Computed values

bare Cu(111), F atom (bonded to Mo; F-Mo 1.83 Å; one of 2 alike) of intact adsorbed MoF6, coverage 1.14 per nm²; r2SCAN ΔSCF on r2SCAN+rVV10 geometries (remark: its lab check passed, but had no case like this; a charge-transfer final state, so the main line may lie higher); F 1s binding energy (referenced to the Fermi level, calibrated to one measured line): 683.46 eV
amorphous Al2O3 bearing 7.2 fluorine atoms per square nanometer, surface F atom (bonded to Al; 0.5 Å below the surface's top heavy atom; one of 2 alike); PBEsol ΔSCF on r2SCAN+rVV10 geometries (remark: its lab check passed, but had no case like this; one small patch, and a learned potential made the glass; the surface is metastable, as it has a lower form); F 1s core ionization energy (vacuum-level reference, calibrated using one measured peak): 690.52 eV